When interstitial N next to interstitial O in diamond cubic Si (Fd-3m) (net spin 0 μB at charge +1 and 1 μB at charge 0) is calculated with DD-r²SCAN (remark: one charge is never the lowest (negative U); one vibration describes it poorly; the carrier changes its orbital on the way; from an extrapolated curve; such barriers missed their lab check, and real ones can be far lower), the classical electron-capture energy barrier from the crossing of the configuration-coordinate curves, initial charge +1 is 0.12 eV, the Eb (Marcus), electron capture, q = +1 is 0.07 eV and the Marcus hole-capture barrier, q = 0 is 0.08 eV.